First-principles data

With MACE-MPA-0+D3(BJ) (machine-learned potential), we obtain for LaYAl2O6 (space group Imm2, orthorhombic) a frequency of the lowest Γ-point optical mode (negative values denote imaginary frequencies) of 58.70 cm-1.
Calculations on Hf2Ti2TaN5 (space group R3m, rhombohedral) with SevenNet-0 (machine-learned potential) yield a frequency of the lowest Γ-point optical mode (negative values denote imaginary frequencies) of 68.55 cm-1.
Calculations on a nanosheet of WSSe (+3% in-plane uniaxial strain perpendicular to the shortest lattice vector) with PET-OMat-S (machine-learned potential) yield a frequency of the lowest Γ-point optical mode (negative values denote imaginary frequencies) of 105.7 cm-1.
Calculations on wurtzite CdSe (space group P63mc) with PBEsol yield a frequency of the lowest Γ-point optical mode (negative values denote imaginary frequencies) of 32.99 cm-1.